Calculations on W substituting for In, with H added, near the a-HfO2/a-In3GaZn2O8 interface (1.3 Å into the amorphous In3GaZn2O8 from interface 1) with TASK (remark: one site in one model; shallow levels aren't counted; includes a wider rearrangement of the stack; its depth differs with its charge) yield a stable charge state at the VBM of amorphous In3GaZn2O8 of 4 e and a stable charge state at the CBM of amorphous In3GaZn2O8 of 1 e.
With r2SCAN, we obtain for O vacancy with added N near the amorphous Al2O3/amorphous In3GaZn2O8 interface (5.2 Å into the amorphous Al2O3 from interface 1) (remark: one site in one model; shallow levels aren't counted) a stable charge state at the VBM of amorphous In3GaZn2O8 of 1 e and a stable charge state at the CBM of amorphous In3GaZn2O8 of 0.00 e.